{"compound": "reaction Ni(CO)4* → Ni(CO)3* + CO* on Al/Ni-terminated NiAl(110) precovered with 10.7 H per nm²", "system": "slab area 0.94 × 10⁻¹⁴ cm² per cell", "method": "harmonic transition-state theory on RPBE//rev-vdW-DF2", "remark": "the layer rearranges into a higher form than its reference, and a lower one may exist; the saddle has no imaginary mode on a rigid slab; may be too fast, as any rise to the separated fragments isn't counted; the reactant is unbound in this method, so this means little", "decadic logarithm of the forward rate coefficient in s⁻¹ at 200 °C": 5.4, "decadic logarithm of the forward rate coefficient in s⁻¹ at 300 °C": 6.6, "decadic logarithm of the forward rate coefficient in s⁻¹ at 400 °C": 7.4}
{"compound": "Si-Br hydrolysis of Si(SiH3)3-Br by H2O (halogen-etched Si cluster model, aqueous)", "system": "+2 explicit H2O, pure H2O, associative", "method": "ωB97M-V/C-PCM//B3LYP-D4", "remark": "this method missed its lab check", "ΔGRC relative to isolated reactants (T = 25 °C) [kJ mol⁻¹]": 22.8, "free energy ΔG of the reaction intermediate referenced to infinitely separated reactants (adduct, 25 °C) [kJ mol⁻¹]": 4.1, "Gibbs free energy of TS2 (Si–Br bond cleavage with H transfer) relative to the separated reactants at 25 °C [kJ mol⁻¹]": 17.6, "Gibbs free energy change from the separated reactants to the product complex at 25 °C [kJ mol⁻¹]": 14.5}